{"compound": "NaAg3ZrSe4", "space_group": "P-43m", "system": "+2% biaxial strain in the (111) plane, other dimensions held", "method": "DFT-LDA", "strain energy [meV/atom]": 5.279, "average in-plane stress (σxx + σyy)/2 (tensile > 0) [GPa]": 1.565}
{"compound": "trigonal Hf₂MoSiC₄", "space_group": "P3m1, trigonal", "system": "uniaxial [11̄00] strain of +2.25%, laterally clamped", "method": "PET-OMAD-S (machine-learned potential)", "strain energy [meV/atom]": 5.228, "longitudinal stress in uniaxial tension (+) or compression (−) [GPa]": 5.378}
{"compound": "tetragonal ordered PbSe₀.₂₅Te₀.₇₅", "space_group": "P4/mmm, tetragonal", "system": "ε_biax = +3% in the (110) plane", "method": "DFT (PBEsol)", "strain energy [meV/atom]": 21.19, "average in-plane stress (σxx + σyy)/2 (tensile > 0) [GPa]": 3.214}
{"compound": "monoclinic Sr₂Ca₂Mg₂AsP₃", "space_group": "Cm, monoclinic", "system": "[001]–[010] shear strain: +1.5%", "method": "MACE-MPA-0 (machine-learned potential)", "strain energy [meV/atom]": 0.664, "shearing stress [GPa]": 0.566}